DFT results

DFT (PBEsol) run on Y-Ir-Ag compound Y₃IrAg₂ [No. 164], (101̄0) facet, 12.8 Å film finished: work function φ = 3.4 eV
SCAN+rVV10 run on Li₂BaCaP₂ (lithium barium calcium phosphide) [No. 164], (112̄0) facet, 8.8 Å film (remark: doubtful: it includes the strain energy of another functional's geometry) finished: surface energy σ = 0.8 J/m2
hybrid DFT (HSE06) run on CaZr₃N₄ (calcium zirconium nitride) [No. 194], neutral missing Zr atom (VZr) (site 2 of 2), 48-atom cell finished: electronic density of states near the Fermi level (within about 0.4 eV) = 0.176 states/eV per atom
M06-SX run on HfGe₃Si₂N₈ [No. 12], neutral antisite Hf on the Si sublattice (HfSi), 28-atom cell finished: calculated largest spacing between adjacent energy levels near the Fermi level = 2.212 eV, calculated occupied-unoccupied gap = 2.212 eV
AM05 run on ScAgF₄ (scandium silver fluoride) [No. 14], (1 1 0) facet, 9.7 Å film finished: IP = 6.4 eV
hybrid DFT (HSE06) run on rock-salt AgBr, I atom occupying a Br lattice site (IBr), 1 in 16 finished: ΔE_sub = 0.3 eV
r2SCAN+rVV10 run on Co₂AlGe (cobalt aluminum germanide) [No. 123], neutral missing Ge atom (VGe), 32-atom cell, from the pure elements finished: ΔEf = 1.5 eV
DFT (PBEsol) run on ScAlO₃ perovskite [No. 62], Lu atom occupying a Sc lattice site (LuSc), 25% Lu finished: calculated largest spacing between adjacent energy levels near the Fermi level = 4.581 eV, calculated occupied-unoccupied gap = 4.581 eV
DFT (PBEsol) run on ordered Ba₁.₅Ca₀.₅Mg [No. 123], (1 0 1) facet, 8.2 Å film finished: work function φ = 2.6 eV
BEEF-vdW run on TaB₂ (tantalum boride) [No. 141], (1 0 0) facet, 4.8 Å film finished: electronic density of states near the Fermi level (within about 0.2 eV) = 0.413 states/eV per atom
DFT (r2SCAN) run on Sr3Cu9Al2 [C2/m] finished: a-axis length = 10.88 angstrom, unit cell dimension b = 12.51 angstrom, unit cell dimension c = 4.156 angstrom
DFT (PBEsol) run on Mg-Ir-Pt-Zn compound MgIrPtZn [No. 216], neutral antisite Mg on the Ir sublattice (MgIr), 32-atom cell, from the pure elements finished: ΔEf = -0.4 eV